Computed values

C17Si15 (P-42m) | r²SCAN | E_form -0.18 eV atom⁻¹
B9Mg2N9Na4S6Se10Sn6 (P-6m2) | r2SCAN+rVV10 | mean atomic volume 19.1 Å³/atom
AgCd2InSe4 (I-42m) | HSEsol | theoretical lowest direct bandgap 1.11 eV | density 5.76 g/cm3 | ΔE vs. competing phases 1 meV/atom
Gd2Si2O7 (P-1), neutral Si vacancy, Si-rich | r²SCAN | defect formation energy 12.31 eV
Ge3Rh5(100) slab (Pbam) | r²SCAN | r2SCAN-calculated carbon adsorption energy ΔE_C 2.61 eV
AlInO3 (C2/m), H interstitial | r2SCAN, against HSE06's band edges | formation energy of interstitial H⁺ with the Fermi level at the valence band maximum (H2 gas reference) -2.32 eV
Sc4Te4Se (I4/m) | r²SCAN | modulus of rigidity (G) 36 GPa | Young's modulus 88 GPa
Y4As2S3 (P-3m1) | r2SCAN+rVV10 | E_form -2.04 eV atom⁻¹